First-principles data

formula, space group, case, functional, remark, eQV_zz/h at the ⁷⁵As nucleus [MHz], quadrupolar asymmetry parameter η_Q
zinc-blende GaAs, F-43m, "vacancy of As, charge +2, spin 1/2, about C3v symmetry, nucleus: As with 4 Ga at 2.45 to 2.46 Å, 6.03 Å from the atom with the most spin, mean of 6 alike", HSE06, "this charge is never the stable one; the sign means little, as η is near 1", 9.22, 0.96